Relaxed structures from a DFT study of O on P's site at the P core of the Lomer edge dislocation in GaP (F-43m)

They can include metastable forms and reference structures, such as a clean host or a free molecule. Learned potentials proposed many of the starting structures, and made any amorphous part.

The defect in the dipole's cell (Ga280OP279, charge -1), relaxed in r2SCAN:
560
Lattice="19.1433 -19.3605 -1.9294 19.1434 19.3605 1.9258 0 0 15.4207" pbc="T T T"
Ga 19.195 -17.295 -0.004
P 17.393 -15.861 -0.004
P 21.207 -15.911 -0.004
Ga 19.665 -11.766 -0.002
Ga 23.501 -11.79 -0.002
Ga 15.907 -11.687 -0.001
Ga 12.143 -11.536 0.001
P 21.6 -10.376 -0.002
P 25.497 -10.434 -0.001
P 10.206 -10.274 0.001
P 14.072 -10.281 -0.003
P 17.818 -10.345 -0.002
Ga 8.298 -6.427 -0.001
Ga 12.118 -6.428 -0.002
Ga 15.867 -6.325 -0.003
Ga 19.589 -6.224 -0.003
Ga 23.466 -6.171 0.01
Ga 27.388 -6.081 0.008
Ga 31.325 -6.095 0.004
P 10.208 -5.169 -0.002
P 6.465 -5.033 -0.002
P 13.952 -5.035 -0.002
P 17.649 -4.849 -0.003
P 21.461 -4.823 -0.003
P 33.365 -4.768 -0.005
P 25.368 -4.713 0.026
P 29.357 -4.606 0.02
Ga 8.997 -1.194 -0.002
Ga 11.417 -1.196 -0.001
Ga 5.333 -0.793 -0.001
Ga 15.079 -0.794 -0.002
Ga 1.482 -0.715 0.001
Ga 18.93 -0.715 -0.001
Ga 22.816 -0.658 0.002
Ga 35.882 -0.668 0.002
Ga 26.783 -0.559 0.002
Ga 31.922 -0.574 0.016
P 18.861 -18.644 1.926
Ga 17.598 -14.505 1.926
Ga 21.411 -14.544 1.925
P 23.418 -13.188 1.925
P 19.557 -13.132 1.926
P 15.836 -13.009 1.926
Ga 10.208 -8.982 1.927
Ga 14.063 -8.989 1.926
Ga 17.822 -9.005 1.926
Ga 21.606 -8.984 1.926
Ga 25.492 -8.999 1.927
Ga 29.352 -9.007 1.926
P 8.275 -7.717 1.927
P 12.14 -7.718 1.926
P 15.941 -7.64 1.926
P 19.686 -7.592 1.926
P 23.536 -7.59 1.928
P 27.422 -7.532 1.928
Ga 10.209 -3.889 1.926
Ga 6.583 -3.725 1.926
Ga 13.835 -3.727 1.926
Ga 17.455 -3.491 1.925
Ga 21.274 -3.451 1.923
Ga 33.506 -3.369 1.922
P 8.454 -2.434 1.926
P 11.964 -2.435 1.926
P 4.931 -2.132 1.928
P 15.487 -2.132 1.926
P 19.267 -2.065 1.927
P 23.118 -2.018 1.931
P 35.595 -2.036 1.927
Ga 7.868 1.837 1.926
Ga 12.542 1.835 1.926
Ga 3.904 2.018 1.926
Ga 16.504 2.017 1.924
Ga 20.352 2.067 1.922
Ga 24.116 2.149 1.921
Ga 34.557 2.126 1.933
P 10.205 2.996 1.925
P 6.004 3.34 1.926
P 14.406 3.338 1.926
P 18.343 3.449 1.925
P 22.145 3.511 1.921
P 32.927 3.731 1.934
P 25.742 3.755 1.94
Ga 8.271 7.436 1.927
Ga 12.141 7.433 1.926
Ga 16.055 7.565 1.926
Ga 19.892 7.593 1.924
Ga 23.644 7.685 1.922
Ga 27.411 7.831 1.932
P 10.206 8.905 1.928
P 14.061 8.919 1.926
P 17.959 8.977 1.925
P 21.734 9.021 1.923
P 25.482 9.085 1.925
Ga 23.693 13.039 1.923
Ga 19.974 13.133 1.923
Ga 16.117 13.154 1.923
P 18.104 14.528 1.923
P 21.911 14.512 1.924
Ga 25.251 -3.284 1.959
Ga 29.395 -3.139 1.951
P 31.622 -1.911 1.952
P 27.163 -1.78 1.999
P 29.341 3.993 2.012
Ga 31.019 2.44 2.079
Ga 27.645 2.475 2.171
Ga 18.296 15.902 3.85
Ga 19.194 -17.295 3.856
P 17.392 -15.861 3.855
P 21.207 -15.911 3.854
Ga 19.665 -11.766 3.854
Ga 23.501 -11.791 3.853
Ga 15.907 -11.687 3.853
Ga 12.143 -11.535 3.852
P 21.6 -10.376 3.853
P 25.497 -10.435 3.853
P 10.207 -10.274 3.853
P 14.072 -10.281 3.856
P 17.818 -10.345 3.854
Ga 8.299 -6.427 3.855
Ga 12.118 -6.428 3.854
Ga 15.866 -6.324 3.855
Ga 19.589 -6.223 3.854
Ga 23.46 -6.178 3.853
Ga 27.392 -6.082 3.853
Ga 31.331 -6.096 3.853
P 10.209 -5.169 3.855
P 6.465 -5.033 3.855
P 13.952 -5.034 3.855
P 17.649 -4.848 3.854
P 21.461 -4.822 3.853
P 33.369 -4.766 3.852
P 25.363 -4.73 3.853
P 29.364 -4.613 3.853
Ga 9 -1.197 3.854
Ga 11.417 -1.199 3.855
Ga 5.349 -0.794 3.855
Ga 15.066 -0.795 3.854
Ga 1.521 -0.717 3.855
Ga 18.895 -0.716 3.854
Ga 22.723 -0.672 3.853
Ga 35.977 -0.676 3.852
Ga 32.072 -0.484 3.852
Ga 26.676 -0.253 3.853
P 7.442 0.518 3.855
P 12.972 0.517 3.854
P 3.556 0.67 3.855
P 16.859 0.67 3.854
P 20.697 0.723 3.853
P 24.471 0.818 3.853
P 34.198 0.774 3.852
P 30.435 1.077 3.852
O 27.449 1.519 3.853
Ga 10.205 4.464 3.854
Ga 6.16 4.725 3.855
Ga 14.249 4.723 3.854
Ga 18.141 4.816 3.854
Ga 21.95 4.864 3.853
Ga 25.63 5.087 3.853
Ga 33.049 5.057 3.852
Ga 29.356 5.343 3.853
P 8.251 5.987 3.854
P 12.16 5.985 3.854
P 16.136 6.169 3.854
P 19.993 6.229 3.853
P 23.702 6.37 3.853
P 27.414 6.546 3.853
P 31.29 6.548 3.852
Ga 14.072 10.353 3.854
Ga 17.96 10.365 3.853
Ga 21.736 10.358 3.853
Ga 25.493 10.378 3.853
P 23.616 11.725 3.853
P 12.143 11.82 3.856
P 16.033 11.752 3.853
P 19.873 11.766 3.853
Ga 22.108 15.87 3.852
P 20.296 17.293 3.855
Ga 27.646 2.475 5.534
Ga 31.02 2.441 5.626
Ga 25.251 -3.284 5.746
P 27.163 -1.78 5.706
P 29.342 3.993 5.694
P 18.804 -18.646 5.78
Ga 17.592 -14.507 5.781
Ga 21.407 -14.545 5.782
P 23.415 -13.189 5.781
P 19.552 -13.133 5.782
P 15.826 -13.015 5.778
Ga 10.207 -8.985 5.78
Ga 14.063 -8.989 5.783
Ga 17.821 -9.006 5.782
Ga 21.605 -8.984 5.78
Ga 25.492 -8.999 5.779
Ga 29.352 -9.007 5.779
P 8.277 -7.718 5.783
P 12.139 -7.719 5.782
P 15.94 -7.64 5.784
P 19.685 -7.592 5.782
P 23.536 -7.589 5.778
P 27.422 -7.532 5.777
Ga 10.209 -3.89 5.783
Ga 6.583 -3.726 5.784
Ga 13.835 -3.728 5.784
Ga 17.454 -3.492 5.783
Ga 21.274 -3.451 5.784
Ga 33.506 -3.369 5.783
Ga 29.396 -3.139 5.754
P 8.454 -2.434 5.783
P 11.964 -2.436 5.784
P 4.931 -2.132 5.783
P 15.486 -2.133 5.781
P 19.266 -2.066 5.781
P 23.117 -2.019 5.776
P 35.595 -2.036 5.777
P 31.622 -1.911 5.752
Ga 7.868 1.837 5.783
Ga 12.542 1.835 5.783
Ga 3.904 2.019 5.785
Ga 16.504 2.017 5.783
Ga 20.352 2.068 5.785
Ga 24.116 2.149 5.785
Ga 34.556 2.126 5.771
P 10.205 2.996 5.783
P 6.004 3.34 5.783
P 14.406 3.338 5.782
P 18.343 3.449 5.783
P 22.145 3.512 5.786
P 32.927 3.732 5.77
P 25.742 3.755 5.766
Ga 8.271 7.435 5.783
Ga 12.141 7.433 5.782
Ga 16.056 7.566 5.782
Ga 19.893 7.593 5.783
Ga 23.644 7.685 5.783
Ga 27.411 7.831 5.774
P 10.207 8.904 5.782
P 14.061 8.919 5.782
P 17.959 8.977 5.782
P 21.734 9.021 5.783
P 25.483 9.085 5.781
Ga 23.694 13.039 5.781
Ga 19.975 13.134 5.782
Ga 16.119 13.155 5.782
P 18.105 14.531 5.782
P 21.912 14.513 5.782
P 28.226 1.297 7.592
Ga 29.324 5.262 7.63
Ga 19.176 -17.3 7.708
P 17.37 -15.869 7.708
P 21.193 -15.914 7.709
Ga 19.661 -11.767 7.709
Ga 23.499 -11.79 7.708
Ga 15.901 -11.692 7.705
Ga 12.127 -11.564 7.688
P 21.597 -10.376 7.708
P 25.495 -10.435 7.707
P 10.207 -10.282 7.704
P 14.056 -10.299 7.701
P 17.812 -10.348 7.709
Ga 8.3 -6.43 7.712
Ga 12.117 -6.431 7.711
Ga 15.864 -6.328 7.714
Ga 19.588 -6.224 7.71
Ga 23.465 -6.171 7.696
Ga 27.388 -6.08 7.698
Ga 31.325 -6.094 7.701
P 10.209 -5.17 7.711
P 6.466 -5.035 7.712
P 13.951 -5.037 7.711
P 17.647 -4.851 7.711
P 21.46 -4.824 7.71
P 33.365 -4.767 7.709
P 25.368 -4.713 7.68
P 29.357 -4.606 7.685
Ga 8.997 -1.193 7.71
Ga 11.417 -1.195 7.71
Ga 5.333 -0.792 7.71
Ga 15.079 -0.794 7.709
Ga 1.482 -0.714 7.71
Ga 18.93 -0.714 7.708
Ga 22.816 -0.657 7.704
Ga 35.882 -0.668 7.702
Ga 26.785 -0.56 7.704
Ga 31.921 -0.575 7.689
P 7.433 0.517 7.71
P 12.98 0.517 7.709
P 3.532 0.669 7.71
P 16.879 0.668 7.708
P 20.748 0.718 7.708
P 24.636 0.798 7.7
P 34.059 0.785 7.699
P 30.464 1.286 7.66
Ga 10.205 4.465 7.711
Ga 6.158 4.725 7.711
Ga 14.251 4.723 7.71
Ga 18.145 4.815 7.711
Ga 21.954 4.861 7.714
Ga 25.655 5.069 7.694
Ga 33.035 5.053 7.686
P 8.25 5.987 7.71
P 12.161 5.985 7.71
P 16.139 6.168 7.71
P 19.998 6.228 7.712
P 23.718 6.352 7.704
P 27.425 6.532 7.69
P 31.25 6.508 7.68
Ga 14.072 10.353 7.71
Ga 17.961 10.365 7.711
Ga 21.737 10.357 7.711
Ga 25.495 10.376 7.709
P 23.618 11.724 7.71
P 12.143 11.82 7.708
P 16.034 11.752 7.711
P 19.874 11.766 7.711
Ga 18.296 15.902 7.713
Ga 22.108 15.869 7.711
P 20.297 17.293 7.708
P 18.797 -18.646 9.636
Ga 17.587 -14.511 9.636
Ga 21.403 -14.546 9.636
P 23.412 -13.189 9.636
P 19.548 -13.135 9.637
P 15.827 -13.013 9.637
Ga 10.209 -8.996 9.637
Ga 14.05 -9.01 9.637
Ga 17.818 -9.009 9.637
Ga 21.606 -8.981 9.632
Ga 25.49 -8.997 9.632
Ga 29.35 -9.006 9.633
P 8.279 -7.725 9.638
P 12.137 -7.725 9.637
P 15.929 -7.653 9.637
P 19.682 -7.594 9.637
P 23.536 -7.584 9.627
P 27.42 -7.53 9.628
Ga 10.207 -3.888 9.637
Ga 6.58 -3.723 9.638
Ga 13.835 -3.725 9.637
Ga 17.458 -3.489 9.636
Ga 21.28 -3.445 9.635
Ga 33.485 -3.364 9.633
Ga 25.226 -3.349 9.631
Ga 29.363 -3.203 9.631
P 8.453 -2.433 9.637
P 11.963 -2.434 9.638
P 4.925 -2.132 9.638
P 15.489 -2.133 9.636
P 19.273 -2.065 9.636
P 23.135 -2.023 9.633
P 35.569 -2.03 9.633
P 27.154 -1.91 9.633
P 31.56 -1.919 9.631
Ga 7.862 1.836 9.638
Ga 12.548 1.835 9.637
Ga 3.892 2.017 9.638
Ga 16.517 2.016 9.637
Ga 20.375 2.062 9.636
Ga 24.163 2.117 9.631
Ga 34.53 2.112 9.628
Ga 30.987 2.543 9.604
Ga 27.7 2.555 9.575
P 10.205 2.995 9.638
P 5.996 3.338 9.638
P 14.414 3.337 9.637
P 18.36 3.445 9.637
P 22.18 3.493 9.636
P 32.932 3.749 9.628
P 25.756 3.758 9.628
P 29.346 4.1 9.616
Ga 8.27 7.436 9.637
Ga 12.142 7.433 9.637
Ga 16.058 7.565 9.638
Ga 19.896 7.591 9.639
Ga 23.654 7.673 9.634
Ga 27.421 7.814 9.622
P 10.206 8.904 9.636
P 14.062 8.919 9.637
P 17.962 8.976 9.639
P 21.743 9.013 9.637
P 25.492 9.074 9.631
Ga 23.695 13.037 9.639
Ga 19.975 13.133 9.64
Ga 16.117 13.155 9.64
P 18.104 14.528 9.64
P 21.913 14.511 9.639
Ga 19.176 -17.3 11.565
P 17.37 -15.869 11.565
P 21.193 -15.914 11.563
Ga 19.664 -11.764 11.563
Ga 23.5 -11.788 11.562
Ga 15.902 -11.692 11.568
Ga 12.127 -11.564 11.586
P 21.6 -10.371 11.562
P 25.496 -10.431 11.563
P 10.207 -10.282 11.57
P 14.057 -10.299 11.572
P 17.813 -10.348 11.564
Ga 8.299 -6.429 11.563
Ga 12.117 -6.431 11.563
Ga 15.864 -6.327 11.56
Ga 19.589 -6.222 11.563
Ga 23.454 -6.189 11.563
Ga 27.382 -6.1 11.563
Ga 31.324 -6.106 11.563
P 10.208 -5.17 11.564
P 6.465 -5.034 11.564
P 13.951 -5.036 11.563
P 17.647 -4.85 11.562
P 21.462 -4.822 11.563
P 33.354 -4.761 11.563
P 25.355 -4.748 11.563
P 29.354 -4.635 11.563
Ga 8.996 -1.193 11.565
Ga 11.417 -1.194 11.565
Ga 5.329 -0.792 11.565
Ga 15.082 -0.793 11.564
Ga 1.475 -0.714 11.565
Ga 18.935 -0.714 11.564
Ga 22.823 -0.664 11.563
Ga 35.875 -0.669 11.562
Ga 26.784 -0.563 11.563
Ga 31.919 -0.571 11.563
P 7.43 0.517 11.565
P 12.982 0.516 11.565
P 3.527 0.668 11.566
P 16.883 0.667 11.564
P 20.757 0.715 11.564
P 24.646 0.79 11.563
P 34.051 0.784 11.562
P 28.223 1.304 11.563
P 30.461 1.291 11.563
Ga 10.205 4.465 11.565
Ga 6.156 4.725 11.565
Ga 14.254 4.723 11.564
Ga 18.151 4.813 11.564
Ga 21.968 4.85 11.564
Ga 25.664 5.069 11.563
Ga 33.034 5.061 11.563
Ga 29.343 5.328 11.563
P 8.248 5.987 11.565
P 12.162 5.985 11.565
P 16.143 6.167 11.565
P 20.009 6.221 11.564
P 23.726 6.35 11.563
P 27.42 6.549 11.563
P 31.273 6.54 11.562
Ga 14.07 10.354 11.563
Ga 17.961 10.365 11.566
Ga 21.741 10.353 11.564
Ga 25.501 10.364 11.564
P 23.624 11.716 11.564
P 12.14 11.821 11.56
P 16.033 11.752 11.567
P 19.877 11.762 11.566
Ga 18.28 15.909 11.564
Ga 22.1 15.873 11.564
P 20.284 17.294 11.563
P 18.804 -18.646 13.493
Ga 17.593 -14.506 13.491
Ga 21.408 -14.544 13.49
P 23.415 -13.187 13.489
P 19.553 -13.132 13.489
P 15.827 -13.015 13.495
Ga 10.207 -8.985 13.494
Ga 14.063 -8.989 13.49
Ga 17.822 -9.006 13.49
Ga 21.607 -8.981 13.494
Ga 25.491 -8.998 13.493
Ga 29.35 -9.006 13.493
P 8.276 -7.718 13.492
P 12.139 -7.72 13.491
P 15.94 -7.641 13.489
P 19.685 -7.592 13.49
P 23.537 -7.584 13.498
P 27.42 -7.53 13.498
Ga 10.207 -3.889 13.491
Ga 6.58 -3.724 13.491
Ga 13.835 -3.726 13.491
Ga 17.457 -3.491 13.49
Ga 21.28 -3.446 13.491
Ga 33.485 -3.364 13.492
Ga 25.227 -3.349 13.495
Ga 29.363 -3.202 13.495
P 8.453 -2.434 13.491
P 11.963 -2.435 13.492
P 4.925 -2.132 13.492
P 15.489 -2.133 13.491
P 19.272 -2.066 13.491
P 23.135 -2.023 13.494
P 35.569 -2.031 13.492
P 27.154 -1.91 13.494
P 31.56 -1.918 13.494
Ga 7.862 1.836 13.492
Ga 12.548 1.835 13.492
Ga 3.892 2.017 13.493
Ga 16.517 2.015 13.491
Ga 20.375 2.062 13.491
Ga 24.163 2.117 13.495
Ga 34.53 2.112 13.496
Ga 30.986 2.543 13.521
P 10.205 2.995 13.492
P 5.996 3.339 13.492
P 14.414 3.336 13.492
P 18.36 3.445 13.491
P 22.18 3.493 13.492
P 32.932 3.748 13.497
P 25.756 3.757 13.499
P 29.346 4.1 13.51
Ga 8.27 7.438 13.492
Ga 12.14 7.435 13.491
Ga 16.056 7.566 13.491
Ga 19.896 7.59 13.489
Ga 23.654 7.672 13.493
Ga 27.421 7.814 13.504
P 10.205 8.907 13.492
P 14.06 8.92 13.491
P 17.962 8.974 13.49
P 21.743 9.012 13.491
P 25.492 9.073 13.496
Ga 23.693 13.038 13.489
Ga 19.971 13.136 13.49
Ga 16.112 13.16 13.492
P 18.098 14.533 13.491
P 21.91 14.512 13.49
Ga 27.7 2.555 13.551
P 7.433 0.517 15.42
P 12.98 0.516 15.419
P 3.532 0.668 15.421
P 16.879 0.668 15.419
P 20.748 0.718 15.419
P 24.636 0.798 15.427
P 34.06 0.786 15.425
Ga 10.204 4.465 15.418
Ga 6.158 4.726 15.419
Ga 14.251 4.723 15.418
Ga 18.144 4.815 15.417
Ga 21.954 4.86 15.413
Ga 25.656 5.068 15.432
Ga 33.035 5.053 15.438
P 8.249 5.988 15.419
P 12.16 5.986 15.419
P 16.138 6.168 15.418
P 19.999 6.227 15.416
P 23.719 6.352 15.423
P 27.425 6.532 15.437
P 31.251 6.507 15.445
Ga 14.07 10.353 15.42
Ga 17.96 10.364 15.417
Ga 21.737 10.357 15.415
Ga 25.495 10.376 15.417
P 23.617 11.723 15.416
P 12.14 11.821 15.424
P 16.032 11.751 15.417
P 19.873 11.765 15.416
Ga 18.28 15.909 15.419
Ga 22.1 15.872 15.418
P 20.284 17.294 15.419
P 28.226 1.297 15.534
P 30.463 1.286 15.465
Ga 29.324 5.262 15.496
